| compound | method | remark | result |
|---|---|---|---|
| amorphous Ge0.34Te0.3Ga0.2Se0.16 | r2SCAN+rVV10 | a learned potential made the glass | density ρ 5.24 g/cm^3 |
| Mo0.58Cu0.23Zr0.19 glass | r2SCAN meta-GGA | a learned potential made the glass; not converged | 300 K thermopower 2.9 uV/K |
| amorphous Si27Ge18Te50Se5 | r2SCAN meta-GGA | a learned potential made the glass | total dielectric constant (electronic + ionic) 13.369 |
| amorphous Ti0.66Ga0.34O1.83 | r2SCAN+rVV10 | a learned potential made the glass | density ρ 4.321 g/cm^3; E-modulus 119.239 GPa; average cation CN 5.313; mean bond length ⟨d⟩ 1.929 Å; energy of formation -2.894 eV/atom |